DFT results

## trigonal Ca<sub>2</sub>Ga<sub>2</sub>O<sub>2</sub>Se<sub>3</sub> in #164
HSE06 results
calculated energy gap: 0.66 eV

## tetragonal Sc<sub>2</sub>HfAs<sub>2</sub> in #127
r²SCAN results
V/N: 19.4 Å³/atom

## Sn2PoS6 in P-31m
r²SCAN+rVV10 results
formation enthalpy: -0.36 eV per atom

## orthorhombic Li<sub>6</sub>Au<sub>5</sub>Cd in #71
r²SCAN results
gold 5d occupation number per atom: 9.8
centroid of the occupied Au 5d PDOS (E<sub>F</sub> = 0): -4.51 eV
cadmium 4d occupation number per atom: 10
centroid of the occupied Cd 4d PDOS (E<sub>F</sub> = 0): -9.24 eV